Computed values

crystal	system	method	remark	result
hydroxylated bixbyite In2O3(111), with 3.4 bridging OH per nm²	band of the bend of OH bonded to three In (the higher in wavenumber of 2 such; one mode per cell) at the reacting site before the step O-H* + MoO2Cl2 → O-MoO2Cl* + HCl, 1.8 nm² cell	PBEsol	not checked against measurements; rough, from few k-points	infrared band strength per cell, summed over the two in-plane axes 160 km/mol
amorphous SiO$_2$ slab bearing 4.1 OH per square nanometer of surface	band of the Si-O stretch of O bonded to Hf and Si (mixed with the motion of the slab's own bonds; one mode per cell) at the reacting site before the step O-H* + O-HfCl3* → (O)2HfCl2* + HCl (earlier: HfCl4 binds at O-H and loses Cl as HCl), 1.5 nm² surface cell	PBEsol	not checked against measurements; one small patch, and a learned potential made the glass	integrated IR absorption intensity per cell, polarised along the surface normal 300 km/mol
amorphous Al$_2$O$_3$ with 7.2 × 10¹⁴ F atoms/cm²	band of the Al-F stretch of F bonded to Al (the higher in wavenumber of 2 such; one mode per cell), 1.1 nm² surface cell	rev-vdW-DF2	not checked against measurements; one small patch, and a learned potential made the glass	integrated IR absorption intensity per cell, polarised along the surface normal 22 km/mol
Si(110) surface with all other sites capped by H	band of the bend of SiH bonded to Ge and two Si (2 modes per cell) at the reacting site after the step GeH3* → GeH* + H2(g) (at two bonded surface atoms (Ge-GeH3 and Ge-H)), 1.3 nm² surface cell	r²SCAN+rVV10	not checked against measurements; this method's intensities are noisy on Si and Ge, and weak ones by twofold or more; the product may have lower forms	integrated IR absorption intensity per cell, polarised along the surface normal 0.5 km/mol
bare ($\bar{1}$11) surface of monoclinic HfO$_2$	band of the Si-O stretch of O bonded to two Hf and Si (mixed with the skeletal bend at Si bonded to three C and O; one mode per cell) at the reacting site after the step SiMe3(NMe2) → SiMe3* + NMe2*, 1.3 nm² surface cell	PBEsol	not checked against measurements; the product may have lower forms; rough, from few k-points	infrared band strength per cell, summed over the two in-plane axes 42 km/mol
β-Si3N4(0001) with 6.0 NH2 and 6.0 NH per nm²	band of the symmetric N-H stretch of weakly hydrogen-bonded NH2 bonded to Si (7 modes per cell) at the reacting site before the step N-H* + MoCl5 → N-MoCl4* + HCl, 1.5 nm² cell	r²SCAN+rVV10	not checked against measurements	integrated IR absorption intensity per cell, polarised along the surface normal 0.0 km/mol
NH$_2$/H-terminated AlN(10$\bar{1}$0) (one NH$_2$ on each surface Al, one H on each surface N)	band of the scissor of NH2 bonded to Al (6 modes per cell) at the reacting site before the step N-H* + MoO2Cl2 → N-MoO2Cl* + HCl, 0.9 nm² surface cell	rev-vdW-DF2	not checked against measurements	integrated IR absorption intensity per cell, polarised along the surface normal 96 km/mol
clean (0001) surface of ruthenium	band of the C-H stretch of CH3 bonded to Ru and Si (the 2nd highest in wavenumber of 3 such; one mode per cell) at the reacting site before the step Cl* + SiMe3* → SiMe3Cl (earlier: SiMe3Cl dissociates at its bond to Cl), 1.0 nm² surface cell	PBEsol	not checked against measurements	integrated IR absorption intensity per cell, polarised along the surface normal 1.4 km/mol
clean Si0.75Ge0.25(001)-2×1	band of the bend of SiH bonded to two Cl and Si (the lower in wavenumber of 2 such; one mode per cell) at the reacting site after the step SiH2Cl2(g) → SiHCl2* + H* (at the two atoms of one dimer (bare Si and bare Si)), 2.4 nm² cell	r²SCAN+rVV10	not checked against measurements; this method's intensities are noisy on Si and Ge, and weak ones by twofold or more; the product may have lower forms	integrated IR absorption intensity per cell, polarised along the surface normal 69 km/mol
clean (110) surface of molybdenum	band of the wag of NH2 bonded to two Mo (one mode per cell) at the reacting site after the step NH3 → NH2* + H* (NH3 dissociates at a bond to H), 1.1 nm² surface cell	PBEsol	not checked against measurements; the product may have lower forms	integrated IR absorption intensity per cell, polarised along the surface normal 0.0 km/mol
clean GaN(0001)-2×2 with Ga adatoms	band of the symmetric stretch of H bonded to two Ga (mixed with the antisymmetric stretch of H bonded to two Ga; one mode per cell) at the reacting site after the step H2O(g) → OH* + H* (at an adatom and the nearest rest atom (bare Ga and bare Ga)), 1.0 nm² surface cell	rev-vdW-DF2	not checked against measurements; the product may have lower forms	integrated IR absorption intensity per cell, polarised along the surface normal 1.2 km/mol
Ge(110) surface with all other sites capped by H	band of the bend of GeH bonded to three Ge (2 modes per cell) at the reacting site after the step SiH3* → SiH* + H2(g) (at two bonded surface atoms (Ge-SiH3 and Ge-H)), 1.4 nm² surface cell	PBEsol	not checked against measurements; the product may have lower forms	integrated IR absorption intensity per cell, polarised along the surface normal 0.9 km/mol
H-covered In0.5Ga0.5P(001)-2×2	band of the antisymmetric P-H stretch of PH2 bonded to P (one mode per cell) at the reacting site after the step PH3(g) + H* → PH2* + H2(g) (at a surface P atom; with one H on each dimer), 1.3 nm² surface cell	PBEsol	not checked against measurements; the product may have lower forms	integrated IR absorption intensity per cell, polarised along the surface normal 0.8 km/mol